First-principles data

When Ta$_3$MoN$_2$ (P3m1, no. 156) ((0001)-plane biaxial strain: +3%, cell clamped out of plane) is calculated with DFT-r2SCAN, the average distance from each atom to its closest neighbor is 2.186 Å, the shortest center-to-vertex distance in the Mo coordination polyhedron is 2.173 Å and the longest Mo–X distance (X = first-shell neighbor) is 2.173 Å. We ran DFT-PBEsol on Ta$_5$VCo$_{10}$ (Immm, no. 71) ((001)-plane biaxial strain: +3%, cell clamped out of plane) and found that its average distance from each atom to its closest neighbor is 2.497 Å, its shortest center-to-vertex distance in the V coordination polyhedron is 2.440 Å and its longest V–X distance (X = first-shell neighbor) is 2.581 Å. We ran DFT-r2SCAN on RhNiZnGa (F$\bar{4}$3m, no. 216) ((110)-plane biaxial strain: +3.6%, cell clamped out of plane) and found that its average distance from each atom to its closest neighbor is 2.565 Å, its shortest center-to-vertex distance in the Zn coordination polyhedron is 2.571 Å and its longest Zn–X distance (X = first-shell neighbor) is 2.634 Å. When CuTaF$_6$ (P4$_2$/mcm, no. 132) (keeping the NaTaF$_6$ lattice) is calculated with DFT-r2SCAN, the average distance from each atom to its closest neighbor is 1.961 Å and the mean bond length between the Cu site and its 4 nearest neighbours is 2.275 Å. When Ta$_4$V$_5$ (P$\bar{3}$m1, no. 164) (keeping the Ta$_4$Nb$_5$ lattice) is calculated with DFT-PBEsol, the average distance from each atom to its closest neighbor is 2.769 Å and the mean bond length between the V site and its 8 nearest neighbours is 2.826 Å. We ran HSE06+D3 on C$_8$H$_{10}$N$_{14}$O$_4$ (P$\bar{1}$, no. 2) ((001)-plane biaxial strain: +2%, cell clamped out of plane) and found that its average distance from each atom to its closest neighbor is 1.176 Å, its shortest center-to-vertex distance in the H coordination polyhedron is 1.015 Å and its longest H–X distance (X = first-shell neighbor) is 1.084 Å. When Ru$_6$Al (R$\bar{3}$, no. 148) (keeping the Cu$_6$Al lattice) is calculated with DFT-r2SCAN, the average distance from each atom to its closest neighbor is 2.405 Å and the mean bond length between the Ru site and its 14 nearest neighbours is 2.677 Å. When Ti$_2$W$_5$ (C2/m, no. 12) (uniaxially strained by +1.6% along [010], zero transverse strain) is calculated with DFT-r2SCAN, the average distance from each atom to its closest neighbor is 2.725 Å, the shortest center-to-vertex distance in the Ti coordination polyhedron is 2.759 Å and the longest Ti–X distance (X = first-shell neighbor) is 3.224 Å. We ran DFT-r2SCAN on LaY$_2$O$_4$ (Cmcm, no. 63) ((001)-plane biaxial strain: +1.5%, cell clamped out of plane) and found that its average distance from each atom to its closest neighbor is 2.316 Å, its shortest center-to-vertex distance in the O coordination polyhedron is 2.250 Å and its longest O–X distance (X = first-shell neighbor) is 2.613 Å. When Ta$_3$B$_4$ (Immm, no. 71) (uniaxially strained by +1.5% along [001], zero transverse strain) is calculated with DFT-r2SCAN, the average distance from each atom to its closest neighbor is 2.080 Å, the shortest center-to-vertex distance in the B coordination polyhedron is 1.830 Å and the longest B–X distance (X = first-shell neighbor) is 1.846 Å. We ran DFT-HSE06 on cesium bromide (Pm$\bar{3}$m, no. 221) (keeping the TlBr lattice) and found that its average distance from each atom to its closest neighbor is 3.494 Å and its mean bond length between the Cs site and its 8 nearest neighbours is 3.494 Å. When BaLaCuS$_2$Se (Cmcm, no. 63) ((100)-plane biaxial strain: +3%, cell clamped out of plane) is calculated with DFT-r2SCAN, the average distance from each atom to its closest neighbor is 2.623 Å, the shortest center-to-vertex distance in the La coordination polyhedron is 2.904 Å and the longest La–X distance (X = first-shell neighbor) is 3.068 Å. We ran DFT-r2SCAN on layered perovskite Sr$_2$MoO$_4$ (I4/mmm, no. 139) (applied [110]–[001] shear of +3.6%) and found that its average distance from each atom to its closest neighbor is 2.135 Å, its shortest center-to-vertex distance in the O coordination polyhedron is 1.949 Å and its longest O–X distance (X = first-shell neighbor) is 2.114 Å. We ran DFT-r2SCAN on Al9Y3N2 (P-3m1) (on the lattice of Al9In3N2) and found that its average distance from each atom to its closest neighbor is 2.417 Å and its d$_{avg}$ (Y site to first-shell neighbours) is 2.918 Å. We ran DFT-PBEsol on CaCoRh$_4$P$_2$ (Immm, no. 71) (keeping the SrCoRh$_4$P$_2$ lattice) and found that its average distance from each atom to its closest neighbor is 2.352 Å and its mean bond length between the Ca site and its 24 nearest neighbours is 3.405 Å. When niobium diarsenide (C2/m, no. 12) ((100)-plane biaxial strain: -3%, cell clamped out of plane) is calculated with DFT-r2SCAN, the average distance from each atom to its closest neighbor is 2.569 Å, the shortest center-to-vertex distance in the As coordination polyhedron is 2.411 Å and the longest As–X distance (X = first-shell neighbor) is 3.061 Å.